According to r2SCAN ΔSCF on r2SCAN+rVV10 geometries, a C atom (in C2H6AlO; bonded to 3 H and Al) of the adsorbed product of the step O-AlMe2* + N2O → O-AlMe(OMe)* + N2 (earlier: AlMe3 monomer binds at O-H and loses Me as CH4) on OH-terminated α-cristobalite SiO2(101) bearing 4.9 single Si–OH groups per square nanometer (θ = 0.61 nm⁻²) (remark: its lab check passed, but had no case like this; the product may have lower forms) has an EB(C 1s) (adsorbate-free surface E_vac = 0, calibrated to one experimental line) of 289.09 eV. At the r2SCAN ΔSCF level, a C atom (bonded to 5 Ti at 2.00 to 2.17 Å; 2.1 Å from the defect's centre; 2.0 Å into the electrode from the electrode's outer plane) at a Ti vacancy (4.1 Å into the electrode from the electrode's outer plane) in a stack of monoclinic HfO2(001) sandwiched between Ti3AlC(001) electrodes (remark: atoms' shifts narrowly missed their lab check; one small model of the interface; the stack's own moments are left out) shows a C 1s XPS peak position in binding energy (EF = 0, calibrated to one measured peak) of 281.61 eV and an EB(C 1s) − mean EB(C 1s, defect-free electrode interior) of -0.37 eV. At the PBEsol ΔSCF on r2SCAN+rVV10 geometries level, a C atom (bonded to 2 H, O and C; one of 3 alike) of intact adsorbed (3-aminopropyl)triethoxysilane on ruthenium (0001) bearing a complete H adlayer in the fcc positions (θ = 0.63 nm⁻²) (remark: its lab check passed, but had no case like this; at best metastable, as a reacted form is lower) shows a C 1s core-level binding energy (CLBE, Fermi-level reference, aligned to one measured peak) of 286.29 eV. At the PBEsol ΔSCF on r2SCAN+rVV10 geometries level, a C atom (bonded to H and 2 C, and to Si of the surface) of intact adsorbed Ru(EtCp)2 on bare β-Si3N4 (0001) surface (θ = 0.67 nm⁻²) (remark: its lab check passed, but had no case like this; the surface is metastable, as it has a lower form; partly dissociated, with a bond stretched by over 18%) shows an EB(C 1s) (adsorbate-free surface E_vac = 0, calibrated to one experimental line) of 289.68 eV. According to r2SCAN ΔSCF on r2SCAN+rVV10 geometries, a C atom (in C3H9Si; bonded to 3 H and Si; one of 3 alike) of reacted SiMe3(OMe) (split into C3H9Si (on O) and CH3O (on Zr)) on bare monoclinic ZrO2(-111) (coverage 0.75 per nm²) (remark: its lab check passed, but had no case like this; other products may be lower) has an EB(C 1s) (adsorbate-free surface E_vac = 0, calibrated to one experimental line) of 289.56 eV. At the HSE06 ΔSCF on r2SCAN+rVV10 geometries level, a C atom (bonded to 3 H and Si; one of 3 alike) of intact adsorbed SiMe3Cl on amorphous HfO2 with a surface fluorine density of 6.7 nm⁻² (θ = 0.84 nm⁻²) (remark: its lab check passed, but had no case like this; one small patch, and a learned potential made the glass; the surface is metastable, as it has a lower form) shows an EB(C 1s) (adsorbate-free surface E_vac = 0, calibrated to one experimental line) of 290.51 eV. At the PBEsol ΔSCF on r2SCAN+rVV10 geometries level, a C atom (bonded to 2 H, N and C; one of 2 alike) of intact adsorbed SiH3(NEt2) on bare Cu(111) slab (θ = 1.14 nm⁻²) (remark: its lab check passed, but had no case like this) shows a C 1s core-level binding energy (CLBE, Fermi-level reference, aligned to one measured peak) of 285.63 eV. According to RPBE ΔSCF on r2SCAN+rVV10 geometries, a C atom (bonded to 3 H and Si; one of 5 alike) of intact adsorbed SiMe3(NHSiMe3) on bare Ta(110) slab (θ = 0.81 nm⁻²) (remark: its lab check passed, but had no case like this; the hole is probably overscreened in this small cell; a charge-transfer final state, so the main line may lie higher) has a C 1s core-level binding energy (CLBE, Fermi-level reference, aligned to one measured peak) of 285.16 eV. At the HSE06 ΔSCF on r2SCAN+rVV10 geometries level, a C atom (in C13H17HfO; bonded to 3 H and C; one of 2 alike) of reacted Hf(MeCp)2Me(OMe) (split into C13H17ClHfO (with Cl from the slab, with no bond to the surface) and CH3 (on Si)) on Si(100)-(2×1), with one Cl on each dimer atom (coverage 0.42 per nm²) (remark: its lab check passed, but had no case like this; other products may be lower) shows an EB(C 1s) (adsorbate-free surface E_vac = 0, calibrated to one experimental line) of 289.91 eV. According to PBEsol ΔSCF on r2SCAN+rVV10 geometries, a C atom (in C8H19N2Ta; bonded to 3 H and C; one of 5 alike) of the adsorbed product of the step O-H* + O-Ta(NtBu)(NEt2)2* → (O)2Ta(NtBu)(NEt2)* + HNEt2 (earlier: Ta(NtBu)(NEt2)3 binds at O-H and loses NEt2 as HNEt2) on amorphous Ta2O5 with 4.7 OH groups/nm² (θ = 0.79 nm⁻²) (remark: its lab check passed, but had no case like this; one small patch, and a learned potential made the glass; the surface is metastable, as it has a lower form; the product may have lower forms) has an EB(C 1s) (adsorbate-free surface E_vac = 0, calibrated to one experimental line) of 289.11 eV. At the PBEsol ΔSCF on r2SCAN+rVV10 geometries level, a C atom (bonded to 2 H, N and C; one of 4 alike) of intact adsorbed Hf(NEtMe)4 on bare NiSi(010), in the setting Pnma, whose b is the shortest axis (coverage 0.44 per nm²) (remark: its lab check passed, but had no case like this; the thin slab distorts; the surface is metastable, as it has a lower form; the hole is probably overscreened in this small cell; a charge-transfer final state, so the main line may lie higher) shows a C 1s core-level binding energy (CLBE, Fermi-level reference, aligned to one measured peak) of 286.38 eV. According to HSE06 ΔSCF on r2SCAN+rVV10 geometries, a C atom (in CH2AlCl; bonded to 2 H and Al, and to C of the surface) of reacted AlMe2Cl (split into CH2AlCl (on C), CH3 (on C) and H (on C)) on symmetrically dimerized bare diamond(100)(2×1) surface (θ = 0.99 nm⁻²) (remark: its lab check passed, but had no case like this; other products may be lower) has an EB(C 1s) (adsorbate-free surface E_vac = 0, calibrated to one experimental line) of 289.35 eV and an EB(C 1s) − EB(substrate C 1s) of -1.65 eV. At the HSE06 ΔSCF on r2SCAN+rVV10 geometries level, a C atom (bonded to H and 2 C) of intact adsorbed acetylacetone (enol) on bare anatase TiO2(101) (coverage 0.86 per nm²) shows an EB(C 1s) (adsorbate-free surface E_vac = 0, calibrated to one experimental line) of 290.52 eV. According to r2SCAN ΔSCF on r2SCAN+rVV10 geometries, a C atom (bonded to 2 H, C and Zn, and to Al of the surface) of intact adsorbed ZnEt2 on clean a-Al2O3 slab (θ = 0.90 nm⁻²) (remark: its lab check passed, but had no case like this; one small patch, and a learned potential made the glass; at best metastable, as a reacted form is lower; a bond of the surface opens) has an EB(C 1s) (adsorbate-free surface E_vac = 0, calibrated to one experimental line) of 289.74 eV. According to RPBE ΔSCF on r2SCAN+rVV10 geometries, a C atom (bonded to O and Mo; one of 3 alike) of intact adsorbed Mo(CO)6 on bare Pd(111) slab (θ = 0.95 nm⁻²) (remark: its lab check passed, but had no case like this; at best metastable, as a reacted form is lower) has a C 1s core-level binding energy (CLBE, Fermi-level reference, aligned to one measured peak) of 285.61 eV. At the RPBE ΔSCF on r2SCAN+rVV10 geometries level, a C atom (bonded to H and 2 C, and to Pt of the surface) of intact adsorbed hexafluoroacetylacetone (enol) on bare Pt(111) slab (θ = 0.94 nm⁻²) (remark: its lab check passed, but had no case like this) shows a C 1s core-level binding energy (CLBE, Fermi-level reference, aligned to one measured peak) of 284.29 eV. At the HSE06 ΔSCF on r2SCAN+rVV10 geometries level, a C atom (in C4H10Ga; bonded to 3 H and C; one of 2 alike) of reacted GaEt3 (split into C4H10Ga (on As) and C2H5 (on Ga)) on bare GaAs (110) substrate (θ = 0.74 nm⁻²) (remark: its lab check passed, but had no case like this; other products may be lower) shows an EB(C 1s) (adsorbate-free surface E_vac = 0, calibrated to one experimental line) of 289.46 eV. At the r2SCAN ΔSCF on r2SCAN+rVV10 geometries level, a C atom (bonded to H and 2 C, and to Mo of the surface; one of 2 alike) of intact adsorbed CoCp2 on bare Mo(110) slab (θ = 0.89 nm⁻²) (remark: its lab check passed, but had no case like this; partly dissociated, with a bond stretched by over 18%) shows a C 1s core-level binding energy (CLBE, Fermi-level reference, aligned to one measured peak) of 283.65 eV. At the r2SCAN ΔSCF on r2SCAN+rVV10 geometries level, a C atom (in C6H19N3OTa; bonded to 3 H and N; one of 6 alike) of the adsorbed product of the step O-Ta(NMe2)4* + H2O → O-Ta(NMe2)3(OH)* + HNMe2 (earlier: Ta(NMe2)5 binds at O-H and loses NMe2 as HNMe2) on hydroxylated h-La2O3(0001) with 10.0 OH nm⁻² (θ = 0.83 nm⁻²) (remark: its lab check passed, but had no case like this; one of several forms of this termination; the surface is metastable, as it has a lower form; the product may have lower forms; a little less sure, as it converged slowly) shows an EB(C 1s) (adsorbate-free surface E_vac = 0, calibrated to one experimental line) of 289.20 eV. At the r2SCAN ΔSCF on r2SCAN+rVV10 geometries level, a C atom (in C2H6N; bonded to 3 H and N; C-N 1.42 Å) of reacted HfCp(NMe2)3 (split into C9H17HfN2 (on Al and N) and C2H6N (on Al)) on bare AlN(10-10) (coverage 0.59 per nm²) (remark: its lab check passed, but had no case like this; other products may be lower) shows an EB(C 1s) (adsorbate-free surface E_vac = 0, calibrated to one experimental line) of 290.46 eV. According to HSE06 ΔSCF on r2SCAN+rVV10 geometries, a C atom (bonded to H and 2 C, and to Ga of the surface) of intact adsorbed hexafluoroacetylacetone (enol) on bare GaN (10-10) substrate (θ = 1.01 nm⁻²) (remark: its lab check passed, but had no case like this; at best metastable, as a reacted form is lower) has an EB(C 1s) (adsorbate-free surface E_vac = 0, calibrated to one experimental line) of 289.67 eV. According to PBEsol ΔSCF on r2SCAN+rVV10 geometries, a C atom (in CH3O; bonded to 3 H and O) of reacted SiMe3(OMe) (split into C3H9Si (on Si and Ti) and CH3O (on Ti)) on pristine C54 TiSi2(001) (θ = 0.64 nm⁻²) (remark: its lab check passed, but had no case like this; the thin slab distorts; the surface is metastable, as it has a lower form; other products may be lower) has a C 1s core-level binding energy (CLBE, Fermi-level reference, aligned to one measured peak) of 286.53 eV. At the HSE06 ΔSCF on r2SCAN+rVV10 geometries level, a C atom (in C2H6Ga; bonded to 3 H and Ga; one of 2 alike) of the adsorbed product of the step GaMe3 → GaMe2* + Me* on bare wurtzite ZnO(10-10) (coverage 0.75 per nm²) (remark: its lab check passed, but had no case like this; the product may have lower forms) shows an EB(C 1s) (adsorbate-free surface E_vac = 0, calibrated to one experimental line) of 288.92 eV.